r²SCAN+D3(BJ) gives C12H16NiO2S8 in P-1 (under 4 GPa) a directionally averaged hole effective mass (harmonic mean) of 1.204 mₑ.
DFT-PBEsol gives Cd2GeSiN4 in I-42m a directionally averaged hole effective mass (harmonic mean) of 1.389 mₑ.
DFT-PBEsol gives V4Co5Bi5 in I-4 a directionally averaged hole effective mass (harmonic mean) of 1.726 mₑ.
DFT (r2SCAN) gives Cs2SnBr4I2 in I4/mmm (remark: doubtful) a directionally averaged hole effective mass (harmonic mean) of 1.036 mₑ.
GLLB-SC gives CBrN in Imm2 a directionally averaged hole effective mass (harmonic mean) of 1.745 mₑ.
rVV10 predicts that C4H6N4O3Se2 in P-1 (remark: doubtful) has a directionally averaged hole effective mass (harmonic mean) of 5.426 mₑ.
DFT (r2SCAN) predicts that Li2Ga2SiS6 in Cc has a directionally averaged hole effective mass (harmonic mean) of 0.955 mₑ, a G_H of 22.49 GPa, a modulus of elasticity (Hill average) of 55.66 GPa, a VRH Poisson's ratio of 0.237 and a polycrystalline longitudinal sound velocity of 4.902 km s⁻¹.
r²SCAN+rVV10 gives SnGe3Se3Te in Pm a directionally averaged hole effective mass (harmonic mean) of 0.384 mₑ.
PBEsol+D3(BJ) gives Rb2SrF2I2 in I4/mmm a directionally averaged hole effective mass (harmonic mean) of 1.015 mₑ.
DFT (LDA) gives C4H2N10O7 in Pc (at 3 GPa) a directionally averaged hole effective mass (harmonic mean) of 2.879 mₑ.
DFT (r2SCAN) gives Li2AlGaSe2Te2 in P1 (remark: doubtful) a directionally averaged hole effective mass (harmonic mean) of 0.742 mₑ.
DFT (LDA) predicts that BaAgAlF6 in P312 (under 6 GPa) (remark: doubtful) has a directionally averaged hole effective mass (harmonic mean) of 6.261 mₑ.